First-principles data

the Σ13 (510)[001] symmetric tilt grain boundary in C11b WSi2 | r2SCAN (remark: not checked against measurements) | work of separation, W_sep: 3.99 J/m2
fcc Rh Σ9 (114)[1-10] symmetric tilt GB | RPBE (remark: not checked against measurements) | work of separation, W_sep: 3.47 J/m2
Σ27 (552)[1-10] symmetric tilt grain boundary in fcc Ir | r2SCAN (remark: not checked against measurements) | work of separation, W_sep: 4.46 J/m2
TaSi2/F/TaSi2 stack ((0001)-oriented C40 leads, 6.7 F atoms/nm²), layers listed bottom to top, close-packed directions aligned | PBEsol (remark: the same calculation in r2SCAN missed its lab check; an idealized interface; the parted faces rebuild) | lowest work of separation over all cuts: 1.68 J/m2
hcp Ru(0001) / 7.2 F atoms per nm² / CsCl-type RuAl(110) junction, bottom-up layer order, 15:8 surface-cell ratio, up to 2% applied strain, close-packed rows parallel | PBEsol (remark: the same calculation in r2SCAN missed its lab check; an idealized interface; the parted faces rebuild; a lower structure may exist) | lowest work of separation over all cuts: 2.74 J/m2
Re (hcp) bicrystal with a (11-26) symmetric tilt boundary, rotation axis [1-100] | r2SCAN (remark: not checked against measurements) | work of separation, W_sep: 5.56 J/m2
(111) twin boundary in monoclinic HfO2 | PBEsol (remark: not checked against measurements) | work of separation, W_sep: 1.75 J/m2
asymmetric Σ3 (552)//(112) tilt boundary about [1-10] in BCC Nb | RPBE (remark: not checked against measurements) | work of separation, W_sep: 3.20 J/m2
(11-28) twin boundary of TaN in its WC-type structure | r2SCAN (remark: not checked against measurements) | work of separation, W_sep: 4.40 J/m2
Σ25(534)[11-2] symmetric tilt GB in bcc Mo | PBEsol (remark: not checked against measurements) | work of separation, W_sep: 4.90 J/m2
Ru (hcp) bicrystal with a (22-43) symmetric tilt boundary, rotation axis [1-100] | r2SCAN (remark: not checked against measurements; the work of separation may be too high; may not be converged) | work of separation, W_sep: 4.90 J/m2
Zr (hcp) bicrystal with a (11-26) symmetric tilt boundary, rotation axis [1-100] | r2SCAN (remark: not checked against measurements; r2SCAN puts another bulk phase lower; a lower structure may exist; the work of separation may be too high; may not be converged; may depend on the cell's size) | work of separation, W_sep: 3.25 J/m2
CsCl-type RuAl(110)/7.9 S atoms per nm²/CsCl-type RuAl(110) junction, layers listed bottom to top, close-packed directions aligned | PBEsol (remark: the same calculation in r2SCAN missed its lab check; an idealized interface; the parted faces rebuild) | lowest work of separation over all cuts: 1.94 J/m2
the Σ77 (645)[11-2] symmetric tilt grain boundary in fcc Cu | PBEsol (remark: not checked against measurements) | work of separation, W_sep: 2.78 J/m2
the Σ11 (332)[1-10] symmetric tilt grain boundary in CsCl-type IrAl | r2SCAN (remark: not checked against measurements) | work of separation, W_sep: 3.49 J/m2
fcc Ag Σ3 (22-1)/(001) [1-10] asymmetric tilt grain boundary | r2SCAN (remark: not checked against measurements) | work of separation, W_sep: 1.68 J/m2